Calculated properties

Mo$_{2}$S$_{3}$Se in #160, S$_{\mathrm{Se}}^{0}$ center (site 1 of 2), 36-atom host supercell; r2SCAN+D3(BJ); mean outward shift of the defect site's first shell of neighbours -0.035 Å; largest shift of a host atom 0.038 Å
Mg$_{3}$Cd$_{2}$HgS$_{6}$ in #8, V$_{\mathrm{Cd}}^{0}$ center (site 2 of 2), 36-atom host supercell; DFT (r2SCAN); mean outward shift of the defect site's first shell of neighbours 0.012 Å; largest shift of a host atom 0.141 Å
MnWO4 (manganese(II) tungstate) in Cmcm, neutral W monovacancy, periodic cell with 36 atoms; hybrid DFT (HSE06) (remark: not the ground state; doubtful); mean outward shift of the defect site's first shell of neighbours 0.365 Å; largest shift of a host atom 1.236 Å
In$_{2}$GaSe$_{2}$S in #156, S$_{\mathrm{Ga}}^{0}$ center (site 1 of 2), 36-atom host supercell; r2SCAN+D3(BJ); mean outward shift of the defect site's first shell of neighbours 0.230 Å; largest shift of a host atom 0.508 Å
Ca$_{4}$Mg$_{3}$H$_{14}$ in #189, Ca$_{\mathrm{Mg}}^{0}$ center, 63-atom host supercell; DFT (PBEsol); mean outward shift of the defect site's first shell of neighbours 0.100 Å; largest shift of a host atom 0.863 Å
Cd2SSe in P-4m2, neutral S vacancy, 32-atom cell; hybrid DFT (HSE06); mean outward shift of the defect site's first shell of neighbours -0.215 Å; largest shift of a host atom 0.687 Å
Ca$_{2}$MgAg$_{3}$Al$_{4}$ in #115, Al$_{\mathrm{Ag}}^{0}$ center (5-fold site), 30-atom host supercell; DFT (PBEsol); mean outward shift of the defect site's first shell of neighbours 0.013 Å; largest shift of a host atom 0.050 Å
HfTiN in P3m1, neutral Hf vacancy, 27-atom cell; DFT (r2SCAN); mean outward shift of the defect site's first shell of neighbours 0.100 Å; largest shift of a host atom 0.100 Å
HfPt$_{3}$Se$_{5}$Te$_{3}$ in #156, V$_{\mathrm{Te}}^{0}$ center (site 2 of 3), 36-atom host supercell; r2SCAN+D3(BJ); mean outward shift of the defect site's first shell of neighbours 0.253 Å; largest shift of a host atom 0.281 Å
TiMoB4 in P6/mmm, neutral Mo vacancy, 24-atom cell; DFT (r2SCAN); mean outward shift of the defect site's first shell of neighbours -0.053 Å; largest shift of a host atom 0.060 Å
FeIr$_{4}$Co$_{3}$ in #139, Ir$_{\mathrm{Co}}^{0}$ center (next to 4 Fe and 8 Ir), 32-atom host supercell; DFT (r2SCAN); mean outward shift of the defect site's first shell of neighbours 0.024 Å; largest shift of a host atom 0.039 Å
HfPtS2Se2 in P-3m1, neutral Pt-on-Se antisite, 24-atom cell; r2SCAN+rVV10; mean outward shift of the defect site's first shell of neighbours -0.044 Å; largest shift of a host atom 0.121 Å
La$_{2}$RuPt$_{3}$P$_{4}$ in #115, V$_{\mathrm{La}}^{0}$ center, 30-atom host supercell; DFT (r2SCAN); mean outward shift of the defect site's first shell of neighbours -0.020 Å; largest shift of a host atom 0.084 Å
Li2MnF5 in C2/c, neutral F vacancy (next to 2 Li and 1 Mn), 32-atom cell; hybrid DFT (HSE06); mean outward shift of the defect site's first shell of neighbours 0.251 Å; largest shift of a host atom 0.403 Å
TiTaRu$_{6}$ in #123, Ta$_{\mathrm{Ru}}^{0}$ center (next to 8 Ru and 4 Ti), 32-atom host supercell; DFT (r2SCAN); mean outward shift of the defect site's first shell of neighbours 0.070 Å; largest shift of a host atom 0.202 Å
AuAlS2 in P2/c, neutral S vacancy, 32-atom cell; DFT (r2SCAN); mean outward shift of the defect site's first shell of neighbours -0.517 Å; largest shift of a host atom 2.038 Å
TaSe$_{4}$ in #15, Se$_{\mathrm{Ta}}^{0}$ center, 30-atom host supercell; DFT (r2SCAN); mean outward shift of the defect site's first shell of neighbours 0.214 Å; largest shift of a host atom 0.527 Å
Sc$_{2}$Au$_{2}$Zn$_{3}$ in #12, V$_{\mathrm{Sc}}^{0}$ center, 28-atom host supercell; DFT (r2SCAN); mean outward shift of the defect site's first shell of neighbours -0.024 Å; largest shift of a host atom 0.172 Å
SrCaAl4O8 in Imm2, neutral O vacancy (site 3 of 3), 42-atom cell; hybrid DFT (HSE06); mean outward shift of the defect site's first shell of neighbours -0.121 Å; largest shift of a host atom 0.162 Å
SrAgSi in #194, Ag$_{\mathrm{Si}}^{0}$ center, 24-atom host supercell; DFT (r2SCAN); mean outward shift of the defect site's first shell of neighbours 0.192 Å; largest shift of a host atom 0.192 Å
Na$_{2}$SVO$_{4}$F$_{3}$ in #2, Vac$_{\mathrm{Na}}^{0}$ center (next to 2 F and 5 O), 44-atom host supercell; DFT (r2SCAN); mean outward shift of the defect site's first shell of neighbours 0.104 Å; largest shift of a host atom 0.319 Å
YCu$_{3}$Al$_{2}$ in #191, Cu$_{\mathrm{Al}}^{0}$ center, 36-atom host supercell; DFT (r2SCAN); mean outward shift of the defect site's first shell of neighbours -0.006 Å; largest shift of a host atom 0.141 Å
TaW$_{3}$S$_{5}$Se$_{3}$ in #1, Se$_{\mathrm{S}}^{0}$ center (site 2 of 5), 24-atom host supercell; r2SCAN+D3(BJ); mean outward shift of the defect site's first shell of neighbours 0.057 Å; largest shift of a host atom 0.069 Å
Y$_{2}$MnNi$_{3}$Ga$_{4}$ in #115, V$_{\mathrm{Ni}}^{0}$ center (5-fold site), 30-atom host supercell; DFT (r2SCAN); mean outward shift of the defect site's first shell of neighbours -0.046 Å; largest shift of a host atom 0.159 Å
Zr$_{5}$Sn$_{3}$S in #193, V$_{\mathrm{Zr}}^{0}$ center (8-fold site), 36-atom host supercell; DFT (r2SCAN); mean outward shift of the defect site's first shell of neighbours -0.093 Å; largest shift of a host atom 0.099 Å
MoCuAl$_{2}$ in #65, V$_{\mathrm{Mo}}^{0}$ center, 32-atom host supercell; DFT (r2SCAN); mean outward shift of the defect site's first shell of neighbours -0.026 Å; largest shift of a host atom 0.057 Å
Rh$_{2}$NiGe in #225, Ge$_{\mathrm{Rh}}^{0}$ center, 32-atom host supercell; DFT (r2SCAN); mean outward shift of the defect site's first shell of neighbours -0.029 Å; largest shift of a host atom 0.189 Å
BaH$_{2}$O$_{7}$Br$_{2}$ in #15, V$_{\mathrm{Br}}^{0}$ center, 24-atom host supercell; DFT (r2SCAN); mean outward shift of the defect site's first shell of neighbours -0.591 Å; largest shift of a host atom 1.650 Å
In$_{3}$Ga$_{3}$P$_{5}$As in #6, As$_{\mathrm{Ga}}^{0}$ center (site 2 of 3), 24-atom host supercell; DFT (r2SCAN); mean outward shift of the defect site's first shell of neighbours 0.104 Å; largest shift of a host atom 0.205 Å
NbWO$_{4}$ in #109, W$_{\mathrm{Nb}}^{0}$ center, 36-atom host supercell; DFT (r2SCAN); mean outward shift of the defect site's first shell of neighbours -0.055 Å; largest shift of a host atom 0.076 Å
Ga6PAs4Sb in Pm, neutral Sb-on-As antisite (site 4 of 4), 24-atom cell; DFT (r2SCAN); mean outward shift of the defect site's first shell of neighbours 0.112 Å; largest shift of a host atom 0.141 Å
YbPt$_{2}$B in #180, V$_{\mathrm{B}}^{0}$ center, 36-atom host supercell; DFT (r2SCAN); mean outward shift of the defect site's first shell of neighbours -0.118 Å; largest shift of a host atom 0.137 Å